Simulation summary

ZnIn2VO6 (#1) was studied in r2SCAN+U, where its m*h (26° off [110]) equals 3.1 mₑ, its m*h (19° off [101]) equals 8.8 mₑ and its m*h (18° off [1−1−1]) equals 11 mₑ.
Mg2Pd3Ag (#164) was studied in r2SCAN meta-GGA, where its occupation n_4d per Pd atom equals 9.6, its occupied Pd 4d band center relative to the Fermi level equals -2.94 eV, its occupation n_4d per Ag atom equals 9.8 and its occupied Ag 4d band center relative to the Fermi level equals -4.82 eV.
Within r2SCAN meta-GGA, Sr2AcNpN4 (#10) is found to have an occupation n_6d per Ac atom of 1.5, a VBM-referenced center of mass of the occupied Ac 6d partial DOS of -2.57 eV, an occupation n_5f per Ac atom of 0.5, a VBM-referenced center of mass of the occupied Ac 5f partial DOS of -2.71 eV, an occupation n_6d per Np atom of 1.9 and a VBM-referenced center of mass of the occupied Np 6d partial DOS of -2.70 eV.
Within HSE06 hybrid DFT, CuInCr4S8 (#216) is found to have a calculated bandgap of 1.84 eV.